Formula	Space group	Case	Method	Remark	Substitution energy [eV]
AlRu2Nb	Fm-3m	Ag dopant on a Nb site (Ag_Nb), 1 in 8	r2SCAN+SOC	-	3.5
ordered AgGaSe1.5Te0.5	C2	P dopant on a Se site (P_Se) (site 1 of 2), 1 in 12	GGA-PBEsol	-	1.1
VNb5	C2/m	Mo dopant on a Nb site (Mo_Nb) (site 3 of 3), 1 in 20	r²SCAN	doubtful: it includes the strain energy of another functional's geometry	-0.3
CuLaO3	Imma	Zn dopant on a Cu site (Zn_Cu), 1 in 8	GGA-PBEsol	-	-1.1
PbSi5Ge6	P3m1	P dopant on a Ge site (P_Ge) (site 2 of 6), 1 in 18	GGA-PBEsol	-	-0.2
stannite-type CZGeS	-	B dopant on a Ge site (B_Ge), 1 in 4	WC	doubtful: it includes the strain energy of another functional's geometry	0.1
Al6Ni2Pt3Co	C2/m	Ge dopant on an Al site (Ge_Al) (next to 2 Co, 2 Ni and 4 Pt), 1 in 12	GGA-PBEsol	not the ground state	1.5
γ-tungstia	-	Na dopant on a W site (Na_W) (site 2 of 2), 1 in 8	GGA-PBEsol	doubtful: the cell isn't fully relaxed	13.3
Ga3IrY2	P6_3/mmc	Si dopant on a Ga site (Si_Ga), 1 in 18	PET-MAD-S 1.6 (machine-learned potential)	-	0.1
Al2CaTe4	Cccm	Si dopant on an Al site (Si_Al), 1 in 12	HSE	-	2.3
InAgSTe	I2_12_12_1	Pb dopant on an In site (Pb_In), 1 in 8	GGA-PBEsol	-	1.0
Ba5V5O14	P-3m1	As substituting for O (2-fold site), 1 in 14	r2SCAN+D3(BJ)-ATM	-	4.4
Ni5Fe3	Cmmm	Pd dopant on a Ni site (Pd_Ni) (site 2 of 3), 1 in 20	GGA-PBEsol	-	0.3
Ag2CdGeS4	Pmn21	Sn substituting for Ge, 1 in 4	r2SCAN+rVV10	-	0.0
C15 ZrMo2	Fd-3m	Hf substituting for Zr, 1 in 8	GGA-PBEsol	-	-0.1
MgLa3AlS7	P63	P substituting for S (site 3 of 3), 1 in 14	optB88-vdW	doubtful: it includes the strain energy of another functional's geometry	3.1